DFT results

compound	symmetry	case	theory	result
Ti5Mo3Al4N4	P3m1	Ga substituting for Al (site 3 of 4), 25% Ga	r2SCAN	electronic DOS in a window of about ±0.4 eV centered on the Fermi energy 0.521 states/eV per atom
HfTiRh₂Si₂	Pmn2₁, orthorhombic	-	PBEsol	electronic DOS in a window of about ±0.4 eV centered on the Fermi energy 0.676 states/eV per atom; isotropic shear modulus μ (Hill approximation) 102.1 GPa; E_VRH 262.5 GPa; frequency of the highest optical mode at Γ in the computed cell 400.3 cm-1; TiRhSi–HfRhSi mixing energy (Pnma endmembers as reference) 6.62 meV/atom; polycrystalline Poisson's ratio ν (Hill average) 0.285
Sr₃Pd₄Sb₄	Pmmm, orthorhombic	neutral Srᵢ, cell size N_atoms = 33	PBEsol	electronic DOS in a window of about ±0.4 eV centered on the Fermi energy 0.331 states/eV per atom
Ca₃TaO₆	R-3, rhombohedral	neutral V_O (site 2 of 2), cell size N_atoms = 40	PBEsol	electronic DOS in a window of about ±0.4 eV centered on the Fermi energy 0.736 states/eV per atom
LuLi₄Ag	P6/mmm, hexagonal	-	r2SCAN	electronic DOS in a window of about ±0.4 eV centered on the Fermi energy 0.540 states/eV per atom
Mg3Ga	R-3m	-	r2SCAN	electronic DOS in a window of about ±0.4 eV centered on the Fermi energy 0.352 states/eV per atom
ScZn₂Ga	P4/mmm, tetragonal	Ge_Ga, 12.5% Ge doping	r2SCAN+SOC	electronic DOS in a window of about ±0.4 eV centered on the Fermi energy 0.470 states/eV per atom
Hf3Te2	I4/mmm	-	LDA	electronic DOS in a window of about ±0.4 eV centered on the Fermi energy 0.642 states/eV per atom
ZrTe3	P21/m	I substituting for Te (site 1 of 3), 1 in 24	r2SCAN+rVV10	electronic DOS in a window of about ±0.4 eV centered on the Fermi energy 0.265 states/eV per atom
Y8Si5As	I-4	neutral Si vacancy (site 1 of 2), 28-atom cell	HSE06	electronic DOS in a window of about ±0.4 eV centered on the Fermi energy 0.624 states/eV per atom
Pt₂Sn₃	P6₃/mmc, hexagonal	Ge_Pt, 6.25% Ge doping	r2SCAN	electronic DOS in a window of about ±0.4 eV centered on the Fermi energy 0.311 states/eV per atom
Ni7Ge	Fm-3m	Si substituting for Ge, 1 in 4	PBEsol	electronic DOS in a window of about ±0.4 eV centered on the Fermi energy 1.297 states/eV per atom; spin polarization P close to the Fermi level -34.94 %; maximum local spin moment 0.511 μ_B